potassium indium bromide KInBr₂ (space group No. 166) by HSE06 → calculated E_g^dir 3.46 eV
Si₂O₃Te (space group No. 46) by HSE06 → calculated E_g^dir 4.24 eV
CaPoF₆ (space group No. 148) by r2SCAN+rVV10 → calculated E_g^dir 5.67 eV
Mg₄As₂Se (space group No. 166) by HSE06 → calculated E_g^dir 2.05 eV
barium thorium fluoride BaThF₆ (space group No. 200) by HSE06 → calculated E_g^dir 6.55 eV
TlScGa2O6 (space group Cm) by HSE06 → calculated E_g^dir 3.08 eV, volumetric mass density 6.44 g/cm³, decomposition energy ΔE_d (compound minus competing phases) 21 meV atom⁻¹
barium lead titanium oxide BaPbTi₂O₆ (space group No. 107), non-spin-polarized by r2SCAN → calculated E_g^dir 2.51 eV
Rb2NaGaF6 (space group Fm-3m) by HSE06 → calculated E_g^dir 8.66 eV